GGA-PBEsol gives the band of the Hf-N stretch of NH2 bonded to Hf (the lower in wavenumber of 2 such; one mode per cell) at the reacting site after the step N-HfCl2(NH2)* + NH3 → N-HfCl(NH2)2* + HCl (earlier: HfCl4 binds at N-H and loses Cl as HCl, then NH3 replaces the grafted group's Cl with NH2, releasing HCl) on β-Si3N4(0001) with 6.0 NH2 and 6.0 NH per nm² (1.5 nm² cell) (remark: the product may have lower forms) an average interatomic distance in the bonds that stretch of 2.145 Å.
rev-vdW-DF2 predicts that the loss of one O atom from adsorbed CFO to the Rh(100) surface, leaving CF* and O* (remark: not checked against measurements) has a reaction energy E_rxn, non-interacting separate adsorbates of -0.08 eV.
rev-vdW-DF2//r2SCAN+rVV10 gives the etch step *In + *PH2 + HBr(g) → *In-Br + PH3(g) (HBr turning PH2 into PH3; once the site has reacted with 2 HBr) on adsorbate-free InP(110) (1.47 nm^2 surface supercell) (remark: not checked against measurements; other bonds change too; the reference surface relaxed to a lower form) an overall reaction energy at the most favorable site found, separated reactants to separated products of -0.85 eV.
GGA-PBEsol gives Sb_2 on bare Ge(100)-p(2×2) featuring buckled surface dimers, no passivation (unreacted with the surface) (remark: the same calculation in r2SCAN+rVV10 missed its lab check) a total energy difference, heaped or upright configuration minus flat-lying configuration of 2.56 eV.
PBEsol ΔSCF on r2SCAN geometries gives Cd on Ga's site next to O on P's site in zinc-blende GaP (F-43m) (charge -2, atom: O with 2 Ga at 1.87 Å and 1 Cd at 2.32 Å, part of the defect) (remark: such values missed their lab check; one k-point can split like atoms by about 0.3 eV) an O 1s core-level binding energy shift relative to substitutional O on the P site in charge state +1 of -1.94 eV.
r2SCAN+rVV10 predicts that the band of the torsion of NH2 bonded to Al (mixed with the wag of NH2 bonded to Al; rock of NH2 bonded to Al; one mode per cell) at the reacting site before the step N-H* + MoO2Cl2 → N-MoO2Cl* + HCl on AlN(101̄0) with NH₂ and H coadsorbed one per site on all first-layer Al and N atoms respectively (supercell cross-section 0.9 nm²) (remark: less sure, as it couples to atoms that were held) has a harmonic normal-mode frequency of 622 cm-1 and a ν̃_harm with H replaced by ²H of 481 cm-1.
PBE0-D3(BJ)/SMD//B3LYP-D4 gives HF attack on a Ga(OH)F(H₂O)-NHGa(OH)₂(H₂O) cluster representing GaN with Ga–N bond rupture in aqueous medium (3 additional explicit waters, etchant concentration 1 mol/L, via initial coordination of the entering group to the metal) (remark: this method missed its lab check; the change with temperature is unreliable; the metal has fewer neighbors than in many solids, so may react far more easily than its film; the metal may hold too few waters; ωB97M-V's barriers on metals are below measured ones; forms with a further bridge, which can be much lower, were left out) a log10 of the pseudo-first-order Eyring rate constant per bond in s⁻¹ at 80 °C and 1 mol/L etchant of 3.7.
GGA-PBEsol gives SeZn a diagonal element of the isotropic on-site force-constant matrix of Se of 8.8 eV/Å².
r²SCAN predicts that a Ga atom (bonded to 4 O; 3.73 Å from the defect) at an O vacancy holding two H (charge +2; as one H on metal and a hydroxyl; the missing O was bonded to 1 Ga and 3 Zn; nearest metals Zn at 1.7 Å, Zn at 2.0 Å, Zn at 2.9 Å, Ga at 3.0 Å and Zn at 3.1 Å) in amorphous oxide of Ga and Zn in the atomic ratio 1:2 (remark: such values missed their lab check; a learned potential made the glass; includes a lasting rearrangement of the glass) has a ⁷¹Ga QCC (C_Q) of -13.7 MHz and an asymmetry ηQ of the quadrupole coupling tensor of 0.59.
rev-vdW-DF2 with HSE06 band edges predicts that La on Sn's site in Zn2SnO4 (P4122) (with the pure elements as reservoirs) (remark: not checked against measurements) has a ΔHf (EF = E_VBM + Eg/2) of -1.23 eV and a stable charge state q at midgap EF of -1 e.
RPBE ΔSCF on r2SCAN+rVV10 geometries predicts that an F atom (bonded to 2 Cu of the surface) of intact adsorbed IF5 on adsorbate-free Cu(111) (surface concentration Γ = 1.14 nm⁻²) (remark: not checked against measurements; partly dissociated, with a bond stretched by over 18%) has a ΔEB(F 1s) + Φ(adsorbate-free surface), relative to the average over 5 F bonded to I in gaseous IF₅ of -5.22 eV.
r²SCAN predicts that a Ga atom (with a share of the trapped electrons; neighbours O at 1.86, 1.87 and 1.87 Å; nearest metal Zn at 2.61 Å; 1.63 Å from the defect) at an O vacancy (charge 0; the missing O was bonded to 1 Ga and 3 Zn; nearest metals Ga at 1.6 Å, Zn at 1.7 Å, Zn at 1.8 Å, Zn at 2.7 Å and Zn at 3.0 Å) in amorphous mixed oxide of indium, gallium and zinc in the atomic proportions 1:3:6 (remark: a learned potential made the glass) has a sphere-projected s population difference for the same atom (defective minus defect-free) of 0.07.
DD-RSH-CAM gives F incorporated on the O sublattice (F_O) in orthorhombic MgO₂Zn (No. 26) (ordered alloy, substitution at a 2a site surrounded by 2 magnesium and 2 zinc atoms, on average 1.98 Å away) a r_min(F–Mg), charge state q = +1 of 2.00 Å and a displacement of F from the lattice site in charge state +1 of 0.13 Å.
TASK on r2SCAN geometries predicts that heavily doped InGaZnO₄ (R3m) in which 1.4×10²¹ scandium atoms per cm³ replace 11.1% of the indium atoms (crystalline, separate Ga and Zn layers, periodic dopants (q = 0), undoped r2SCAN cell, w/o SOC) (remark: not checked against measurements) has a relative conduction band velocity at EF assuming one electron per dopant (doped over undoped, with the dopant-array band-folding correction) of 0.98, a spectral weight of the unfolded conduction band at the hypothetical EF for n = N_dopant of 97 %, a Sc character of the conduction band at the Fermi level corresponding to one electron per dopant of 0.8 % and a host CB weight on the substitution site before doping (at EF for one electron per dopant) of 2.8 %.
HISS predicts that In_Hf near the a-HfO₂/a-InGaZn₄O₇ interface (2.0 Å from interface 2 in a-HfO₂, coordinated by 8 O) (remark: one site in one model; shallow levels aren't counted; includes a wider rearrangement of the stack) has a stable charge state at the a-InGaZn₄O₇ VBM of 1 e and a stable charge q with the Fermi energy at the amorphous InGaZn₄O₇ conduction-band edge of -1 e.
r2SCAN-D4//ωB97X-D3(BJ) gives gas-phase ligand exchange between W(CH₃)₂F₄ and Al(CH₃)₃ to form W(CH₃)₃F₃ and Al(CH₃)₂F (remark: not checked against measurements) a H(products) − H(reactants) at 298 K of -36.6 kJ mol⁻¹.
binary-encounter-Bethe (BEB) theory on G0W0 levels//ωB97X-D3(BJ) gives gaseous InMe3(NHMe2) (name: (dimethylamine)trimethylindium) (remark: this method missed its lab check) a maximum total electron-impact ionization cross section of 23.9 Å².
harmonic transition-state theory on RPBE//rev-vdW-DF2 gives the reaction MoO2I2* + Si* → MoO2I* + SiI* on Mo(321) precovered with 5.4 Si per nm² (1.11 nm² cell) (remark: it may split as it lands; may be too fast, as any rise to the separated fragments isn't counted) a log10 of the site-normalized forward rate constant in s⁻¹ at unit coverages, 200 °C of 6.1, a log10 of the site-normalized forward rate constant in s⁻¹ at unit coverages, 300 °C of 7.2 and a log10 of the site-normalized forward rate constant in s⁻¹ at unit coverages, 400 °C of 8.0.
HSE gives Ga_Hf near the a-HfO₂/a-InGa₃Zn₂O₈ interface (6.1 Å from interface 1 in a-HfO₂, coordinated by 7 O) (remark: one site in one model) a total spin magnetization in charge state +1 of 0.00 μ_B, a nearest-neighbour distance of the Ga atom (Ga–O), q = +1 of 1.884 Å and an IAO partial charge on Ga (charge state +1) of 1.08 e.
r2SCAN+rVV10 gives scandium-doped ZrO₂ in the polar Pca2_1 phase, Sc on 12.5% of cation sites with compensating V_O on 3.12% of O sites (film orientation (111), 0% biaxial strain, Zr₂₈Sc₄O₆₂ simulation cell, one quasi-random structure) (remark: the polar phase is strongly distorted) an ECN of Sc of 6.2, a mean bond distance of Sc to its bonded neighbours of 2.136 Å, an ECN of Zr of 6.5, a mean bond distance of Zr to its bonded neighbours of 2.140 Å, an ECN of O of 3.4 and a mean bond distance of O to its bonded neighbours of 2.141 Å.
rev-vdW-DF2 predicts that SiCl₄(ads) on NbSi₂(101̄2) (Si-term., 6.5 CH₃/nm² preadsorbed) (cell cross-section 1.53 nm^2) (remark: this method missed its lab check on clean surfaces; the surface itself rearranges; may include a further rebuilding of the surface) has an adsorbate binding energy (negative = attractive) of -0.36 eV and a ΔE_ads relative to the clean surface (positive = weaker adsorption) of 0.04 eV.
r2SCAN-D4//ωB97X-D3(BJ) predicts that the ligand exchange Sn(N(CH₃)₂)4 + BH₃ → SnH(N(CH₃)₂)3 + BH₂N(CH₃)₂ in the gas phase (remark: not checked against measurements) has a Δ‡H at 298 K (singlet PES, referenced to separated reactants) of -120.7 kJ mol⁻¹.
ωB97M-V//ωB97X-D3(BJ) predicts that the (EtCp)Rh(CO)2 + CH₃OH gas-phase protolysis to Rh(CH₃O)(CO)₂ + EtCpH (EtCpH: 1-ethylcyclopentadiene) (remark: this method missed its lab check on transition metals' reaction enthalpies) has a H(products) − H(reactants) at 298 K of 181.2 kJ mol⁻¹, a free enthalpy of reaction ΔrG at 100 °C and 1 bar of 169.5 kJ mol⁻¹, a free enthalpy of reaction ΔrG at 200 °C and 1 bar of 166.4 kJ mol⁻¹, a free enthalpy of reaction ΔrG at 300 °C and 1 bar of 163.5 kJ mol⁻¹ and a free enthalpy of reaction ΔrG at 400 °C and 1 bar of 160.6 kJ mol⁻¹.
HSE predicts that an O atom (bonded to 3 Al at 1.72 to 1.91 Å; 4.0 Å from the defect's centre; 3.4 Å into the amorphous Al2O3 from the interface at the N face (000-1) of GaN) at interstitial H (charge -1; 5.2 Å into the amorphous Al2O3 from the interface at the Ga face (0001) of GaN) in a stack of Al₂O₃-covered GaN(0001) (remark: one small model of the interface; the glass has partly ordered; atoms move off their sites) has a ground-state O partial charge from intrinsic atomic orbitals of -0.89 e.